| crystal | symmetry | system | functional | electron affinity (EA) [eV] |
|---|---|---|---|---|
| Sr2AuSb | Fm-3m | (110) surface, 8.2 Å film | r2SCAN | 2.87 |